First-principles data

TaNbS5 [I4mm] by PBE -> average volume per atom 34 Å^3/atom